First-principles data

VSe [Cmcm] was studied in HSE06, where its computed largest spacing between adjacent energy levels near the Fermi level equals 2.452 eV, its computed ε(lowest unoccupied) − ε(highest occupied) equals 2.452 eV and its largest local magnetic moment (spin contribution) equals 2.563 μB. Within SOGGA, WRuCu2Al6(010) surface [Amm2] (8.5 Å film) (remark: doubtful: it includes the strain energy of another functional's geometry) is found to have a surface formation energy of 1.69 J m⁻². Within PBEsol, Mg substituting for Al (site 2 of 3) in InAl6N7 [Imm2] (16.7% Mg) (remark: doubtful: the moment doesn't fit the electron count, so bands are partly filled on this k-mesh) is found to have a net spin magnetisation per cell of 0.898 μB and a largest local magnetic moment (spin contribution) of 0.341 μB. Within HSE06, a neutral Vac_La center (site 1 of 2) in SrLaO [P-1] (36-atom cell) is found to have a density of states within about 0.4 eV of the Fermi energy of 0.649 states/eV per atom. Within r2SCAN, Hf substituting for Cu in stannite Cu2ZnGeSe4 [I-42m] (1 in 8) is found to have a computed largest spacing between adjacent energy levels near the Fermi level of 0.269 eV and a computed ε(lowest unoccupied) − ε(highest occupied) of 0.000 eV. In the lab, undoped Cu2ZnGeSe4 (phase not stated) shows a band gap of 1.6 eV (direct). Within r2SCAN, Sc3Rh2Pt(110) surface [P4/mmm] (9.1 Å film) is found to have a surface formation energy of 1.57 J m⁻². Ru3Ir2NiAl2(110) surface [P4/mmm] (3.9 Å film) was studied in PBEsol, where its density of states within about 0.2 eV of the Fermi energy equals 1.603 states/eV per atom. Ba4Rh2AuZn [P-6m2] was studied in PBEsol, where its density of states within about 0.2 eV of the Fermi energy equals 0.818 states/eV per atom. ZrTiSe2S2 [P2/m] was studied in r²SCAN+D3(BJ), where its S–neighbour distance averaged over the 3 closest atoms equals 2.513 Å. Nb2VCN2 [P3m1] was studied in PBEsol+DMFT, where its largest screened d-shell local moment in the paramagnetic phase equals 0.223 μB and its maximum equal-time d-shell moment equals 1.746 μB. Within r2SCAN, Sr2Ag6In [P-3m1] is found to have a unit cell dimension a of 6.215 Å, a c-axis lattice parameter of 6.252 Å, a mass per unit volume of 7.440 g/cm³, a mean nearest-neighbor separation of 2.932 Å and a minimum nearest-neighbour distance of 2.815 Å. Co3Ag3Cu [R3m] was studied in r2SCAN, where its ΔEf equals 0.30 eV atom⁻¹. A Fe_Mn center (site 2 of 2) in Rb2Mn3O4 [P-1] (1 in 12) was studied in PBEsol+U (remark: not the ground state), where its net spin magnetisation per cell equals 59 μB and its largest local magnetic moment (spin contribution) equals 4.668 μB. Within MACE-MPA-0 (machine-learned potential), MgHg2Te3(010) surface [Imm2] (13.8 Å film) is found to have a surface formation energy of 0.09 J m⁻². A neutral O_i center in V2IrC [P63/mmc] (32-atom cell, from the pure elements) was studied in r2SCAN (remark: doubtful), where its E_form equals 0.63 eV. LaAu2ZnAl(100) surface [I-4m2] (4.2 Å film) was studied in PBEsol, where its computed band gap Eg equals 0.00 eV. Sc substituting for V (site 2 of 2) in WV2IrO8 [Imm2] (1 in 6) was studied in r2SCAN, where its substitution energy E_sub equals -2.36 eV. Within LDA, a Nb_Ta center in MgTaNi2 [P4/mmm] (1 in 8) is found to have a density of states within about 0.4 eV of the Fermi energy of 0.730 states/eV per atom. Within r2SCAN, BaCoRhGe2 [I-4m2] is found to have a density of states within about 0.2 eV of the Fermi energy of 0.294 states/eV per atom. HgS [C2] was studied in PET-MAD-S 1.6+D3(BJ) (machine-learned potential), where its G_Hill equals 13.95 GPa, its VRH Young's modulus equals 35.85 GPa and its Poisson's ratio (Hill) equals 0.285. Within PBEsol, BaGaAl(11-20) surface [P-6m2] (4.4 Å film) is found to have a vacuum work function of 2.95 eV. The (11-20) surface of CaSnTeO6 [P312] (10.6 Å film) was studied in r2SCAN, where its electron affinity (EA) equals 5.18 eV. Nb3Mo3CoAl [R3] was studied in SOGGA, where its density of states within about 0.4 eV of the Fermi energy equals 1.058 states/eV per atom, its spin polarisation of the electronic states near the Fermi level equals 1.85 % and its largest local magnetic moment (spin contribution) equals 1.092 μB. Within MS0, the (010) surface of Tl3SeF [P21/m] (8.4 Å film) is found to have an ionization potential of 4.41 eV. Within r2SCAN, a neutral Ca_Pb center (site 2 of 2) in CaPb4S5 [Immm] (30-atom cell, from the pure elements) is found to have an E_form of -3.47 eV. ZrNi2Ge3 [I4/mmm] was studied in r2SCAN, where its density of states within about 0.4 eV of the Fermi energy equals 0.390 states/eV per atom. A neutral Te vacancy (next to 2 Sn, 1 Te and 1 Ti) in TiSn3S4Te4 [C2/m] (36-atom cell) was studied in r2SCAN, where its average outward relaxation of the first-neighbor shell around the defect equals 0.037 Å and its greatest distance moved by any host atom equals 0.515 Å. Sr2PdCuAs4 [Amm2] was studied in PET-OMAD-S (machine-learned potential), where its ΔEf equals -0.73 eV atom⁻¹. Within vdW-DF-cx, a neutral Hf vacancy in Hf2PtS6 [P-3m1] (36-atom cell) (remark: doubtful: the moment doesn't fit the electron count, so bands are partly filled on this k-mesh) is found to have a net spin magnetisation per cell of 1.623 μB and a largest local magnetic moment (spin contribution) of 0.194 μB. Within r2SCAN, an In_Ge center in natisite-type Na2TiGeO5 (1 in 4) is found to have a unit cell dimension a of 6.741 Å, a c-axis lattice parameter of 5.197 Å, a ⟨d⟩ from the doped site to its 4 NNs of 2.025 Å and a relative variation of the volume per atom of 4.138 %. Within AM05, a Cu_Li center in Li2MgIn [Fm-3m] (1 in 16) is found to have a density of states within about 0.4 eV of the Fermi energy of 0.286 states/eV per atom. Within rev-vdW-DF2, a neutral Mo-on-Se antisite (site 4 of 4) in TaNb2MoSe8 [Pmm2] (24-atom cell) is found to have a density of states within about 0.4 eV of the Fermi energy of 0.516 states/eV per atom.